DFT results

The (100) surface of WSi2 (I4/mmm) (axes: 3.2 × 3.2 × 7.9 Å) was studied in RPBE//rev-vdW-DF2 (remark: not checked against measurements), where its surface formation energy equals 2.50 J m-2.
*SiH3Cl → *SiH2Cl + *H on the Co/Si-terminated CoSi2(110) facet was studied in RPBE//rev-vdW-DF2 (remark: it probably has a faster way to split; the saddle is mainly another motion than the bond's breaking; the reactant is unbound in this method, so this means little), where its activation barrier relative to the adsorbed reactant equals 0.05 eV.
Within r2SCAN, Lu-substituted polar orthorhombic Hf0.5Zr0.5O2 with Lu on 6.25% of cation sites and 1.56% of the O sites vacant to compensate it (stress-free, Hf15Zr15Lu2O63 SQS supercell, one configuration) (remark: not checked against measurements) is found to have a B_VRH of 210 GPa and a GH of 104 GPa.
HfOs (Pm-3m) (r2SCAN structure) was studied in HSE06, where its Sharvin conductance per unit area through the (001) plane equals 0.204 ×10¹⁵ S/m², its Sharvin conductance per unit area through the (110) plane equals 0.208 ×10¹⁵ S/m² and its Sharvin conductance per unit area through the (111) plane equals 0.209 ×10¹⁵ S/m².
Within rev-vdW-DF2, the reaction Ir(Me-amd)(CO)2* → Ir(CH3NC(CH3)NCH2)(CO)2* + H* on Al/Ir-terminated IrAl(110) (Me-amd: N,N'-dimethylacetamidinate) (remark: this method missed its lab check) is found to have an activation barrier relative to the adsorbed reactant of 0.65 eV and an apparent activation barrier, referenced to the gas-phase reactant of -2.40 eV.
pseudomorphic magnesium on TiN(111) with a complete oxygen monolayer in the next nitrogen sites was studied in r2SCAN+rVV10, where its equibiaxial mismatch strain εxx = εyy relative to the film's own hcp (0001) (tensile > 0) equals -6.0 %.
The twin lamella with a thickness of 3d (d = interplanar spacing) on (111) in silicon carbide (SiC) (F-43m, No. 216) (upper and lower faces combined) was studied in LDA on r2SCAN geometries (remark: not checked against measurements), where its fault energy per unit area equals -25.6 mJ/m².
Within r2SCAN, an O atom (bonded to 3 Ga; 3.72 Å from the defect) at an O vacancy holding one H (charge +1; as H on metal; the missing O was bonded to 3 Ga; nearest metals Ga at 1.7 Å, Ga at 1.8 Å, Ga at 2.4 Å, Ga at 3.0 Å and Ga at 3.1 Å) in amorphous form of Ga2O3 (remark: not checked against measurements; a learned potential made the glass; includes a lasting rearrangement of the glass; without the cell's charged background, about 0.2 eV higher per unit of positive charge; with the core hole its sign may differ) is found to have an initial-state chemical shift of the O 1s binding energy from its mean in the defect-free film of -0.61 eV and a defect-induced initial-state shift in the O 1s binding energy of the same atom of -0.08 eV.
Co/Si-terminated CoSi(100) with one Co atom 3.0 Å below the surface replaced by Hf was studied in rev-vdW-DF2 (remark: this method missed its lab check on pure metals), where its energy of the impurity at this site relative to the same kind of site 4.3 Å deep (negative means more stable here) equals -1.01 eV.
gaseous InMe3(NH3) (name: amminetrimethylindium) was studied in binary-encounter-Bethe (BEB) theory on Hartree-Fock orbitals with an ωB97M-V threshold (remark: not checked against measurements), where its peak total electron-impact ionisation cross-section equals 17.0 Å² and its electron energy E_max at peak ionization cross section equals 73 eV.
Within PBE0-D3(BJ)/SMD//B3LYP-D4 with 12 explicit outer waters, the aqueous equilibrium [ZrCl2(H2O)6]²⁺ + Cl⁻ ⇌ [ZrCl3(H2O)4]⁺ + 2 H2O (remark: the same calculation in ωB97M-V/SMD missed its lab check; the method's mean absolute error on like measurements is 2.2 log units) is found to have a lg K for complex formation at 25 °C of 0.1.
Within HSE06 (partly with r2SCAN force constants) + T-matrix and Boltzmann transport, a titanium-for-aluminum substitution in aluminum nitride (AlN) (charge state +1, free-carrier scattering neglected, defect concentration 1 × 10²⁰ cm⁻³, directionally averaged) (remark: the same calculation in r2SCAN missed its lab check on dopants that give free carriers; the defect's scattering is probably a little low) is found to have a lattice thermal conductivity at room temperature with a boundary scattering length of 20 nm of 32.2 W/m-K, a lattice thermal conductivity at room temperature with a boundary scattering length of 100 nm of 75.6 W/m-K and a lattice thermal conductivity at room temperature with a boundary scattering length of 1000 nm of 144 W/m-K.
*SiCl2F → *SiClF + *Cl on C54-TiSi2(111) (Si-terminated) was studied in harmonic transition-state theory on RPBE//rev-vdW-DF2 (remark: the saddle has no imaginary mode on a rigid slab), where its log10 of the forward rate coefficient in s⁻¹ at 200 °C equals 11.2, its log10 of the forward rate coefficient in s⁻¹ at 300 °C equals 11.4, its log10 of the forward rate coefficient in s⁻¹ at 400 °C equals 11.6 and its log₁₀(k_−1/s⁻¹), reverse step, per site with θ = 1 for each reacting adsorbate, T = 300 °C equals 12.4.
diffusion of the Ge interstitial or interstitialcy along the Σ5 (210)[001] symmetric tilt grain boundary in diamond-cubic Si (defect charge state 0) was studied in DD-PBE0 (remark: not checked against measurements), where its migration activation energy Ea,m parallel to [001] equals 0.76 eV, its migration activation energy Ea,m parallel to [1-20] equals 1.01 eV, its lowest-direction migration energy relative to bulk equals 0.21 eV and its migration barrier in the easiest direction minus the bulk's, plus the segregation energy equals -1.15 eV.
Within r2SCAN+rVV10, halite-type GaN with scandium replacing 45.8% of the host cations (stress-free, Ga26Sc22N48 SQS supercell, one configuration) is found to have a unit-cell dimension a of 4.352 angstrom.
a free pair of neutral sodium and germanium atoms (head-on impact, CM-frame energies, lowest electronic state obtained) was studied in scalar-relativistic MP2 (remark: not checked against measurements), where its distance of closest approach r0 at E = 1 eV equals 1.925 angstrom, its distance of closest approach r0 at E = 3 eV equals 1.751 angstrom, its distance of closest approach r0 at E = 10 eV equals 1.447 angstrom, its distance of closest approach r0 at E = 30 eV equals 1.148 angstrom, its distance of closest approach r0 at E = 100 eV equals 0.881 angstrom and its distance of closest approach r0 at E = 300 eV equals 0.665 angstrom.
Within ωB97M-V//ωB97X-D3(BJ), the gas-phase dissociative ionization e⁻ + TiCl3(StBu) → TiCl2(StBu)⁺ + Cl + 2 e⁻ (remark: not checked against measurements) is found to have an Eth (thermochemical, 0 K) of 11.41 eV.
Within LAK on r2SCAN geometries, an O atom (bonded to 1 In, 1 Ga and 1 Zn; 1.83 Å from the defect) at interstitial H (charge -1; as a hydroxyl; nearest metals Ga at 2.5 Å, Zn at 2.5 Å, Ga at 2.6 Å, In at 3.0 Å and Zn at 3.4 Å) in amorphous InGaZnO_x (In/Ga/Zn molar ratio 1/3/2) (remark: such values missed their lab check; a learned potential made the glass; metals trap two of the electrons, and in HSE06 such forms are almost never as stable as charge +1) is found to have a ¹⁷O NMR quadrupolar coupling parameter C_Q of 3.56 MHz.
Within PBEsol, antipolar Pbca-Hf0.5Zr0.5O2 with 6.25% of the host cations replaced by titanium (in-plane cell vectors of the polar phase's (111) plane scaled by +3% biaxial strain, own orientation of lowest energy, one special quasi-random Hf15Zr15Ti2O64 cell) (remark: not checked against measurements) is found to have a pseudocubic lattice parameter, shortest axis of 5.062 angstrom, a middle pseudocubic lattice parameter of 5.101 angstrom and a length of the longest pseudocubic cell edge of 5.287 angstrom.
Within PBEsol, the band of the bend of NH bonded to two Si (mixed with the wag of NH2 bonded to Si; torsion of NH2 bonded to Si; the 3rd highest in wavenumber of 3 such; one mode per cell) at the reacting site after the step Mo(CO)6 → Mo(CO)5* + CO on β-Si3N4(0001) with 6.0 NH2 and 6.0 NH per nm² (1.5 nm² cell) (remark: such values missed their lab check in r2SCAN+rVV10; the product may have lower forms) is found to have a harmonic frequency ω of 722 cm^-1.
Within r2SCAN-D4//ωB97X-D3(BJ), the gas-phase dissociative electron attachment e⁻ + CH2C≡CH → CH2C + CH⁻ (parent molecule: propargyl radical) (remark: not checked against measurements) is found to have an Eth (thermochemical, 0 K) of 5.71 eV.
Within PBEsol ΔSCF on r2SCAN+rVV10 geometries, a surface Ru atom (bonded to 4 H and 9 Ru; 0.1 Å above the adsorbate-free surface's top heavy atom) beside intact adsorbed O3 on H/Ru(0001) (1 ML, fcc hollow) (coverage 0.99 × 10¹⁴ cm⁻²) (remark: at best metastable, as a reacted form is lower; a bond of the surface opens) is found to have a Ru 3d5/2 binding energy (referenced to the Fermi level, calibrated to one measured line) of 279.92 eV and a Ru 3d5/2 chemical shift referenced to the substrate's own Ru 3d5/2 line of -0.07 eV.
The reaction In* + Hhfac(g) → In(hfac)* + H* (on O) at a top In atom (originally bonded to 5 O) on clean bixbyite In2O3(111) (1.78 nm² surface cell) was studied in rev-vdW-DF2//r2SCAN+rVV10 (remark: not checked against measurements; a state may be metastable), where its reaction energy of ligand uptake equals -1.76 eV.
interstitial H in amorphous Ga-Zn oxide (Ga:Zn = 1:5) (150-atom sample no. 7) was studied in r2SCAN (remark: a learned potential made the glass; not checked against measurements; the RPA puts such levels lower in energy; the trap may ionise in a larger cell), where its EC − ε(+1/-1) with each charge state at its lowest-energy site equals -0.66 eV.